| crystal | symmetry | case | functional | result |
|---|---|---|---|---|
| Zn5Te4Se | P3m1 | at 300 K | r2SCAN+rVV10 | lattice thermal conductivity 9.8 W m-1 K-1; lattice contribution to thermal conductivity in the isotopically pure limit 10 W m-1 K-1; phonon thermal conductivity κ_ph in grains of size 100 nm 4.5 W m-1 K-1; phonon thermal diffusivity 6.6 mm²/s; isochoric volumetric heat capacity 1.48 MJ/(m³ K); anharmonic phonon line width in % of frequency (heat-capacity-weighted average) 1.1 |
| Eu₂BrClF₂ | P4mm, tetragonal | 600 K | DFT (r2SCAN) | lattice thermal conductivity 1.1 W m-1 K-1; lattice contribution to thermal conductivity in the isotopically pure limit 1.1 W m-1 K-1; phonon thermal conductivity κ_ph in grains of size 100 nm 0.93 W m-1 K-1; phonon thermal diffusivity 0.53 mm²/s; isochoric volumetric heat capacity 1.99 MJ/(m³ K); anharmonic phonon line width in % of frequency (heat-capacity-weighted average) 6.4 |
| BiSe₂ | C2/m, monoclinic | 300 K | r2SCAN+rVV10 | lattice thermal conductivity 2.0 W m-1 K-1; lattice contribution to thermal conductivity in the isotopically pure limit 2.0 W m-1 K-1; phonon thermal conductivity κ_ph in grains of size 100 nm 1.4 W m-1 K-1; phonon thermal diffusivity 1.4 mm²/s; isochoric volumetric heat capacity 1.37 MJ/(m³ K); anharmonic phonon line width in % of frequency (heat-capacity-weighted average) 3.1 |
| Cd5TeS4 | I-4m2 | at 300 K | r2SCAN+rVV10 | lattice thermal conductivity along the a axis 4.0 W m-1 K-1; phonon thermal conductivity along b 4.0 W m-1 K-1; c-axis phonon thermal conductivity k_ph 2.4 W m-1 K-1 |
| SnIrS | P2₁/c, monoclinic | 300 K | DFT (r2SCAN) | lattice thermal conductivity 10 W m-1 K-1; lattice contribution to thermal conductivity in the isotopically pure limit 10 W m-1 K-1; phonon thermal conductivity κ_ph in grains of size 100 nm 5.1 W m-1 K-1; phonon thermal diffusivity 5.0 mm²/s; isochoric volumetric heat capacity 2.01 MJ/(m³ K); anharmonic phonon line width in % of frequency (heat-capacity-weighted average) 0.57 |
| double perovskite Sr₂SmSbO₆ | - | 300 K | DFT (r2SCAN) | lattice thermal conductivity 2.9 W m-1 K-1; lattice contribution to thermal conductivity in the isotopically pure limit 2.9 W m-1 K-1; phonon thermal conductivity κ_ph in grains of size 100 nm 2.2 W m-1 K-1; phonon thermal diffusivity 1.3 mm²/s; isochoric volumetric heat capacity 2.33 MJ/(m³ K); anharmonic phonon line width in % of frequency (heat-capacity-weighted average) 2.8 |
| CuAsSe | Pbcn, orthorhombic | 300 K | DFT (r2SCAN) | lattice thermal conductivity along the a axis 3.7 W m-1 K-1; phonon thermal conductivity along b 3.7 W m-1 K-1; c-axis phonon thermal conductivity k_ph 3.8 W m-1 K-1 |
| Ba2OS | Pmn21 | at 300 K | r2SCAN+rVV10 | lattice thermal conductivity along the a axis 2.5 W m-1 K-1; phonon thermal conductivity along b 1.8 W m-1 K-1; c-axis phonon thermal conductivity k_ph 1.9 W m-1 K-1 |
| SrTi(BO₃)₂ | R3̄, rhombohedral | 600 K | DFT (r2SCAN) | lattice thermal conductivity 3.0 W m-1 K-1; lattice contribution to thermal conductivity in the isotopically pure limit 3.0 W m-1 K-1; phonon thermal conductivity κ_ph in grains of size 100 nm 2.6 W m-1 K-1; phonon thermal diffusivity 0.95 mm²/s; isochoric volumetric heat capacity 3.13 MJ/(m³ K); anharmonic phonon line width in % of frequency (heat-capacity-weighted average) 4.8 |
| Ba₃SeS₂ | P3̄m1, trigonal | 600 K | r2SCAN+rVV10 | lattice thermal conductivity along the a axis 2.2 W m-1 K-1; phonon thermal conductivity along b 2.2 W m-1 K-1; c-axis phonon thermal conductivity k_ph 2.5 W m-1 K-1 |
| BTe | R3̄m, rhombohedral | 600 K | r2SCAN+rVV10 | lattice thermal conductivity along the a axis 37 W m-1 K-1; phonon thermal conductivity along b 37 W m-1 K-1; c-axis phonon thermal conductivity k_ph 1.4 W m-1 K-1 |
| CoMn₄O₈ | C2/m, monoclinic | 600 K | r2SCAN+U | lattice thermal conductivity 5.2 W m-1 K-1; lattice contribution to thermal conductivity in the isotopically pure limit 5.2 W m-1 K-1; phonon thermal conductivity κ_ph in grains of size 100 nm 4.4 W m-1 K-1; phonon thermal diffusivity 1.5 mm²/s; isochoric volumetric heat capacity 3.37 MJ/(m³ K); anharmonic phonon line width in % of frequency (heat-capacity-weighted average) 3.1 |